Q: What does r2SCAN+rVV10 give for Ag3Te2 in No. 113?
A: The shortest Ag–Te distance is 2.81 Å.

Q: What does r2SCAN give for RbPrBeF6 in No. 11?
A: The shortest Be–F distance is 1.54 Å, the shortest Pr–F distance is 2.38 Å and the shortest Rb–F distance is 2.86 Å.

Task: estimate the r2SCAN result for Cr2VTe4 in No. 8.
Answer: shortest V–Te distance 2.71 Å and shortest Cr–Te distance 2.72 Å

Task: estimate the r2SCAN result for Yb2Pt in No. 62.
Answer: shortest Yb–Pt distance 2.86 Å